DFT results

According to r2SCAN+U, Na2WTcO6 (P-1) has a calculated density of 6.24 g/cm3 and an energy relative to competing phases of 17 meV atom⁻¹.
At the r2SCAN meta-GGA level, NaCl (P-1) shows a calculated density of 1.39 g/cm3 and an energy of cohesion of 3.19 eV atom⁻¹. When NaCl (Fm-3m) is measured, the cohesive energy is 153 kcal/mol. When NaCl (halite, Fm-3m) is measured, the density is 2.16 g/cm³ (298 K).
At the r2SCAN+D4 level, rhombohedral titanium(IV) telluride (TiTe$_2$) (R$\bar{3}$m, no. 166) shows a calculated density of 5.85 g/cm3 and a total DOS at the Fermi energy of 0.401 per eV per atom. Measurements on TiTe2 (P-3m1) find a density of 6.24 g/cm³.
According to r2SCAN meta-GGA, La2Co (P-3m1) has a calculated density of 6.14 g/cm3, an energy of cohesion of 4.21 eV atom⁻¹ and a total DOS at the Fermi energy of 0.80 per eV per atom.
At the GGA-PBE level, Ga2Hf5O13 (Cm) (no spin) shows a calculated density of 7.48 g/cm3 and an energy of cohesion of 6.88 eV atom⁻¹.
At the r2SCAN+U level, rhombohedral Co2 Cr1 O6 Sb1 (R3, no. 146) shows a calculated density of 6.01 g/cm3 and an energy relative to competing phases of 26 meV atom⁻¹.
At the r2SCAN+rVV10 level, TiBeGe (P4/nmm) shows a calculated density of 5.41 g/cm3, an energy of cohesion of 4.72 eV atom⁻¹ and a total DOS at the Fermi energy of 0.30 per eV per atom.
At the r2SCAN meta-GGA level, tetragonal Cu1 Ni3 (P4/nmm, no. 129) shows a calculated density of 9.27 g/cm3, an energy relative to competing phases of 15 meV atom⁻¹, an energy of cohesion of 4.45 eV atom⁻¹ and a total DOS at the Fermi energy of 0.88 per eV per atom.
According to r2SCAN+U, elpasolite Rb$_2$KVF$_6$ has a calculated density of 3.56 g/cm3 and an energy relative to competing phases of -15 meV atom⁻¹. Experiment gives it a density of 3.59 g/cm³ (elpasolite, powder).
At the r2SCAN+U level, cubic F6 Pd1 Rb1 V1 (F$\bar{4}$3m, no. 216) shows a calculated density of 4.22 g/cm3 and an energy relative to competing phases of 111 meV atom⁻¹.
According to GGA-PBE, cubic potassium chlorate(VII) (KClO$_4$) (F$\bar{4}$3m, no. 216) has a calculated density of 1.09 g/cm3, an energy relative to competing phases of 87 meV atom⁻¹ and an energy of cohesion of 3.05 eV atom⁻¹. Experiment gives KClO4 (orthorhombic, Pnma) a density of 2.524 g/cm³ (284 K, printed as specific gravity).
At the GGA-PBE level, orthorhombic Au3 Cs2 In1 (Pmma, no. 51) shows a calculated density of 8.34 g/cm3, an energy relative to competing phases of -7 meV atom⁻¹, an energy of cohesion of 2.47 eV atom⁻¹ and a total DOS at the Fermi energy of 0.101 per eV per atom.
At the r2SCAN+rVV10 level, Na4BaP2 (R-3m) shows a calculated density of 2.77 g/cm3, an energy relative to competing phases of 19 meV atom⁻¹ and an energy of cohesion of 2.65 eV atom⁻¹.
At the GGA-PBE level, monoclinic Co2 Fe1 P2 (C2/m, no. 12) shows a calculated density of 6.62 g/cm3, an energy relative to competing phases of 314 meV atom⁻¹, an energy of cohesion of 4.67 eV atom⁻¹ and a total DOS at the Fermi energy of 0.94 per eV per atom.
At the r2SCAN meta-GGA level, cubic Cs2 F6 Mn1 V1 (Fm$\bar{3}$m, no. 225) shows a calculated density of 5.10 g/cm3, an energy relative to competing phases of 14 meV atom⁻¹ and an energy of cohesion of 4.47 eV atom⁻¹.
According to r2SCAN+U, rhombohedral Co3 Li2 Mn1 O8 (R$\bar{3}$m, no. 166) has a calculated density of 4.83 g/cm3 and an energy relative to competing phases of 7 meV atom⁻¹.